We ran r²SCAN+rVV10 on an adjacent in-plane (O_Te)2 pair in free-standing monolayer 2H-MoTe2 (remark: not checked against measurements) and found that its binding energy Eb (energy cost of separating the pair) for neutral pair from neutral constituents is -0.15 eV.